Ga₅As₃S₃ (space group No. 25) / r2SCAN+rVV10 / volumetric mass density 4.50 g/cc / energy above the lowest-energy combination of other phases 23 meV/atom / E_coh per atom 3.64 eV atom⁻¹
Zn₂CaAs₂ (space group No. 164) / r2SCAN+rVV10 / volumetric mass density 5.19 g/cc / energy above the lowest-energy combination of other phases -95 meV/atom / E_coh per atom 3.14 eV atom⁻¹ [experimental value: density 5.06 g/cm³ (CaAl2Si2 type, X-ray density, X-ray diffraction)]
AgGaTe2 (space group Ibam) / r2SCAN+rVV10 / volumetric mass density 6.34 g/cc / energy above the lowest-energy combination of other phases 41 meV/atom / E_coh per atom 3.06 eV atom⁻¹ / total DOS at the Fermi energy 0.02 per eV per atom [experimental value: AgGaTe2 (I-42d): cohesive energy 2.81 eV per atom (heat of atomization); AgGaTe2 (chalcopyrite, I-42d): density 6.05 g/cm³ (X-ray)]
GaZnCr₄C₂ (space group No. 187) / r2SCAN meta-GGA / volumetric mass density 6.38 g/cc / energy above the lowest-energy combination of other phases 39 meV/atom / E_coh per atom 4.22 eV atom⁻¹ / total DOS at the Fermi energy 0.30 per eV per atom
Ga₅As₃Se₃ (space group No. 8) / r2SCAN meta-GGA / volumetric mass density 5.13 g/cc / energy above the lowest-energy combination of other phases 14 meV/atom / E_coh per atom 3.32 eV atom⁻¹
SnMgAg₂Se₂S₂ (space group No. 5) / r2SCAN+rVV10 / volumetric mass density 4.80 g/cc / energy above the lowest-energy combination of other phases 52 meV/atom / E_coh per atom 3.50 eV atom⁻¹
CrBa₃S₅ (space group No. 193) / r2SCAN meta-GGA / volumetric mass density 4.61 g/cc / energy above the lowest-energy combination of other phases 74 meV/atom / E_coh per atom 4.55 eV atom⁻¹ / total DOS at the Fermi energy 0.07 per eV per atom
ZnCd₂S₃ (space group No. 36) / r2SCAN meta-GGA / volumetric mass density 4.60 g/cc / E_coh per atom 2.94 eV atom⁻¹